* K2Cd [P6/mmm]: GGA-PBEsol wavenumber of the lowest-lying optical phonon at the Brillouin zone centre (negative if imaginary) -40.04 cm-1
* LiAgAl2Se4 [I-4]: GGA-PBEsol elastic constant C33 60.98 GPa, elastic constant C44 24.83 GPa, Poisson's ratio ν_H in the Hill approximation 0.337, longitudinal wave velocity of the polycrystalline aggregate 4.112 km/s, isotropic aggregate V_S 2.041 km/s, θ_D^el 238.3 K